Simulation summary

Formula	Space group	System	Theory	Remark	Result
HgMg3Se4	R-3m, rhombohedral	-	DFT-PBEsol	without LO-TO splitting	top optical phonon 311 cm-1
SnAgScS3	Cmc2_1, orthorhombic	-	SevenNet-0+D3(BJ) (machine-learned potential)	doubtful	shear modulus (Hill average) 12.32 GPa; Young's modulus (Hill average) 33.61 GPa; highest zone-centre vibration of the computed cell 312.3 cm⁻¹; Poisson's ratio (Hill average) 0.364; longitudinal speed of sound in a polycrystal 3.470 km/s; transverse speed of sound in a polycrystal 1.605 km/s
W2InCsO8	P-3m1, trigonal	-1% biaxial strain in the (10-10) plane	WC	-	calculated band gap 4.4 eV
Ir2VW	P4/mmm, tetragonal	-	SCAN	-	volume 14 Å³/atom
NaBC	P-6m2, hexagonal	-	HSE03	-	calculated band gap 0.8 eV
1T-TaS2	P-3m1	+3.6% uniaxial strain along [11-20]	r2SCAN+D3(BJ)	-	lowest optical phonon at the zone centre (negative if imaginary) 211.6 cm⁻¹
AlGa2PAs2	P3m1, trigonal	+1.5% biaxial strain in the (0001) plane	OFR2	-	energy relative to the unstrained cell 5.614 meV/atom; mean in-plane stress, positive in tension 2.357 GPa
ZnRh2Ru	Cmmm, orthorhombic	-	DFT-r2SCAN	-	transverse speed of sound in a polycrystal 2.955 km/s; elastic Debye temperature 412.9 K
Al2Zn3S5Se	R3, rhombohedral	-	DFT-r2SCAN	-	lattice constant a 6.637 Å; lattice constant c 18.38 Å; density 3.477 g/cm³; mean distance to the nearest neighbour 2.298 Å; shortest distance from S to its first shell of neighbours 2.263 Å; longest distance from S to its first shell of neighbours 2.395 Å
SnThLi2Se4	P2/m, monoclinic	-	DFT-r2SCAN	-	shortest distance from Li to its first shell of neighbours 2.851 Å; longest distance from Li to its first shell of neighbours 2.958 Å
GaMg3N	Pm-3m, cubic	-	DFT-PBEsol	without LO-TO splitting	top optical phonon 501 cm-1
AlPd2Sr	Pmmn, orthorhombic	-	DFT-HSE06	-	density of states within about 0.2 eV of the Fermi level 0.311 states/eV per atom
MoWTa2	F-43m, cubic	-	AM05	-	volume 16 Å³/atom
Bi8Te9S3	Pm, monoclinic	-	vdW-DF2	-	mean electron mass 0.25 m_e
Hg3SSe2	P3m1, trigonal	-2.4% uniaxial strain along [11-20]	PET-MAD-S 1.6 (machine-learned potential)	-	volume 28 Å³/atom
Ga2Rh4Ba2AsP	Amm2, orthorhombic	-	DFT-r2SCAN	-	density of states within about 0.4 eV of the Fermi level 0.295 states/eV per atom; highest zone-centre vibration of the computed cell 359.6 cm⁻¹; energy of mixing from BaRh2GaAs and BaRh2GaP in the I4mm structure 1.441 meV/atom